compound & space group & experimental value & method & result \\
\hline
MoAlSi & Fdd2 & - & r²SCAN & volumetric mass density 5.89 g/cc; energy above the convex hull of competing phases 29 meV atom⁻¹; atomisation energy per atom 5.02 eV per atom; DOS at the Fermi level 0.54 per eV per atom \\
CdGe2Li4Se5Te2 & Cc & - & r2SCAN+rVV10 & volumetric mass density 4.30 g/cc; energy above the convex hull of competing phases 18 meV atom⁻¹; atomisation energy per atom 3.25 eV per atom \\
Cu6Ga4LaO24Rh4Y & P2/m & - & r²SCAN & volumetric mass density 6.99 g/cc; energy above the convex hull of competing phases 24 meV atom⁻¹; atomisation energy per atom 4.84 eV per atom \\
Zr2AlC MAX phase & P63/mmc & density = 5.3 g/cm³ (theoretical density from lattice parameters) & PBEsol & volumetric mass density 5.41 g/cc; energy above the convex hull of competing phases 22 meV atom⁻¹; DOS at the Fermi level 0.31 per eV per atom \\
Al2AsBeInSe3Te & P1 & - & r²SCAN & volumetric mass density 4.52 g/cc; energy above the convex hull of competing phases 51 meV atom⁻¹; atomisation energy per atom 3.64 eV per atom \\
BiLiO3 & R-3 & - & r2SCAN+rVV10 & volumetric mass density 7.18 g/cc; energy above the convex hull of competing phases 50 meV atom⁻¹; atomisation energy per atom 3.86 eV per atom \\
CdS & P63/mmc & CdS (P63mc): cohesive energy = 2.84 eV per atom (heats of formation); CdS (wurtzite, P63mc): density = 4.83 g/cm³ & r2SCAN+rVV10 & volumetric mass density 5.96 g/cc; atomisation energy per atom 2.93 eV per atom \\
AlNiRh2 & Fm-3m & - & r²SCAN & volumetric mass density 9.39 g/cc; energy above the convex hull of competing phases 22 meV atom⁻¹; atomisation energy per atom 5.34 eV per atom; DOS at the Fermi level 0.86 per eV per atom \\
La3Os & Pnma & - & r²SCAN & volumetric mass density 8.03 g/cc; energy above the convex hull of competing phases 20 meV atom⁻¹; atomisation energy per atom 5.13 eV per atom; DOS at the Fermi level 1.12 per eV per atom \\
BaSc8As5Se5 & P2/m & - & r²SCAN & volumetric mass density 4.69 g/cc; energy above the convex hull of competing phases 27 meV atom⁻¹; atomisation energy per atom 5.04 eV per atom; DOS at the Fermi level 0.13 per eV per atom \\
GaInTe2 & R3m & - & r2SCAN+rVV10 & volumetric mass density 5.51 g/cc; energy above the convex hull of competing phases 24 meV atom⁻¹; atomisation energy per atom 3.06 eV per atom \\
PaSe4Th & P2/m & - & r2SCAN+D4 & volumetric mass density 6.52 g/cc; energy above the convex hull of competing phases 100 meV atom⁻¹ \\
La8Ti7TcSb8O48 & P312 & - & r2SCANh & volumetric mass density 5.58 g/cc; energy above the convex hull of competing phases 5 meV atom⁻¹ \\
Ga16Al15Si2As31 & P1 & - & r²SCAN & volumetric mass density 4.45 g/cc; energy above the convex hull of competing phases 17 meV atom⁻¹; atomisation energy per atom 3.59 eV per atom \\
O4ReSr & Cmcm & - & r²SCAN & volumetric mass density 6.83 g/cc; energy above the convex hull of competing phases 30 meV atom⁻¹; atomisation energy per atom 5.79 eV per atom; DOS at the Fermi level 0.25 per eV per atom \\
Hf2MgN4Ti & P4/mmm & - & r²SCAN & volumetric mass density 9.35 g/cc; energy above the convex hull of competing phases 26 meV atom⁻¹; atomisation energy per atom 6.58 eV per atom; DOS at the Fermi level 0.21 per eV per atom \\